Computed values

revPBE+D3(BJ) run on SnSeS (P1), sheet, 2 layers (remark: doubtful) finished: E_vac − E_CBM = 5.2 eV
DFT (PBEsol) run on N2NaTa(11-20) surface (R-3m), t_film = 9.3 Å finished: E_vac − E_CBM = 2.4 eV
r2SCAN+D3(BJ) run on Hf3S5Se (R3), sheet, 2 layers finished: E_vac − E_CBM = 5.1 eV
PBE+D3 run on silicon dioxide(1 1 0) surface (I-4), t_film = 12.5 Å finished: E_vac − E_CBM = 4.3 eV [observed: SiO2 (amorphous): electron affinity = 0.9 eV (300 K, approximate)]
DFT-LDA run on BiSb3Te6 (Pm), sheet, 1L finished: E_vac − E_CBM = 4.5 eV
DFT-LDA run on Pb2O3 (P21/c), (010) surface, 8.6 Å film finished: E_vac − E_CBM = 4.6 eV
HSE06@PBE run on CaCdCl4 (C2/m), sheet, 1 layer finished: E_vac − E_CBM = 3.6 eV
PBE+D3(BJ) run on ordered W0.5Mo0.5Se1.5Te0.5 (P2/m), sheet, 2-layer-thick film finished: E_vac − E_CBM = 4.0 eV
PBE+D3(BJ) run on wurtzite MgTe (P63mc), (10-10) surface, 7.9 Å film finished: E_vac − E_CBM = 3.2 eV
vdW-DF-cx run on ordered W0.5Mo0.5Te2 (Cm), sheet, 2-layer-thick film (remark: doubtful) finished: E_vac − E_CBM = 3.7 eV
DFT (PBEsol) run on Sc4AlN5 (Immm), (010) surface, 8.9 Å film finished: E_vac − E_CBM = 3.5 eV
DFT (PBEsol) run on ordered CdSe0.5Te0.5(11-20) surface (R3m), t_film = 6.7 Å finished: E_vac − E_CBM = 4.0 eV